{"compound": "Fr2AsCl5", "space_group": "I4mm, no. 107", "system": "S_{Cl} center (site 2 of 2), 1 in every 20 substituted", "method": "r2SCAN", "total spin magnetic moment of the cell [Bohr magnetons]": 1, "largest on-site spin moment [Bohr magnetons]": 0.222}
{"compound": "ε-InSe", "system": "Ta_{Se} center (site 2 of 2), 1 in every 16 substituted", "method": "HSE06", "remark": "doubtful", "total spin magnetic moment of the cell [Bohr magnetons]": 0.500, "largest on-site spin moment [Bohr magnetons]": 0.123}